Formula & Space group & System & Theory & Remark & Interaction energy of the pair (negative for attraction) [eV] \\
\hline
Cu4Ag2O7F & No. 1 & middle dopant pair & SevenNet-0 (machine-learned potential) & - & -0.006 \\
NaSc7C6 & P21 & far pair & hybrid DFT (HSE06) & doubtful: it includes the strain energy of another functional's geometry & 0.329 \\
AgFe5Ge2 & No. 224 & dopants on mutually distant sites & hybrid DFT (HSE06) & doubtful: it includes the strain energy of another functional's geometry & 1.410 \\
Pd16Ta2Ti9 & No. 42 & dopants on mutually distant sites & hybrid DFT (HSE06) & doubtful: it includes the strain energy of another functional's geometry & 0.056 \\
Cu2BaRb9Sb4 & No. 1 & middle dopant pair & DFT (LDA) & doubtful: it includes the strain energy of another functional's geometry & -0.466 \\
Cr9Li2Si16 & P1 & close pair & DFT (LDA) & doubtful: it includes the strain energy of another functional's geometry & 0.541 \\
In4Sr2O7N & No. 1 & dopants on mutually distant sites & MS-B86bl & doubtful: it includes the strain energy of another functional's geometry & 0.015 \\
BiTi5Mg3O15 & No. 1 & dopants close together & r2SCAN+D3(BJ) & doubtful: it includes the strain energy of another functional's geometry & -0.764 \\
Au8Cu7Mo & Cmmm & far pair & DFT (PBEsol) & doubtful & -0.133 \\
GaCd4P7 & No. 1 & dopants close together & optB86b-vdW & doubtful: it includes the strain energy of another functional's geometry & -0.064 \\
Zn18Mg3S9P2Te10 & No. 8 & dopants on mutually distant sites & DFT (LDA) & doubtful: it includes the strain energy of another functional's geometry & 0.005 \\
Pt9Ge5As & No. 6 & dopants close together & PET-OMat-S (machine-learned potential) & - & 0.009 \\
In7CdSe8 & No. 6 & middle dopant pair & PBEsol+D3 & doubtful: it includes the strain energy of another functional's geometry & 0.213 \\
CdAl5Co6Si3 & No. 12 & dopants close together & OFR2 & doubtful: it includes the strain energy of another functional's geometry & -0.224 \\
ZrSn3S5BrTe2 & Cm & close pair & HSE12 & doubtful: it includes the strain energy of another functional's geometry & -0.196 \\
Al4In4S7I & No. 1 & dopants close together & DFT (PBEsol) & doubtful & 0.404 \\
Ti13La2Se12 & No. 12 & dopants on mutually distant sites & optPBE-vdW & doubtful: it includes the strain energy of another functional's geometry & -1.296 \\
MgIn8Se7 & No. 8 & middle dopant pair & r2SCAN+SOC & doubtful: it includes the strain energy of another functional's geometry & -0.559 \\
Ga9TeSe5S3 & No. 157 & middle dopant pair & B1WC & doubtful: it includes the strain energy of another functional's geometry & -0.038 \\
In2Al19Ga3Sb24 & No. 143 & dopants on mutually distant sites & DFT (PBEsol) & - & -0.003 \\
Pt7SbS8 & No. 1 & middle dopant pair & DFT (LDA) & doubtful: it includes the strain energy of another functional's geometry & 0.534 \\
Re3Cl8F & No. 8 & dopants on mutually distant sites & SevenNet-0 (machine-learned potential) & doubtful: it includes the strain energy of another functional's geometry & -0.160 \\
Sc5CNCl7 & P-1 & far pair & HISS & doubtful: it includes the strain energy of another functional's geometry & -1.076 \\
Ge6Si9Sb & P1 & close pair & DFT (PBEsol) & doubtful: the reference from which the result counts may be unsound & 0.328 \\